Simulation summary

With HSE06 on r2SCAN geometries, we obtain for an In atom (bonded to 5 O at 2.06 to 2.38 Å) in In-Ga-Zn oxide (amorphous, 3:1:1 metal atomic ratio) (melt-quench model no. 1, without defects) (remark: such values missed their lab check, which had only other elements; a learned potential made the glass) a quadrupole coupling C_Q of ¹¹⁵In of 232 MHz.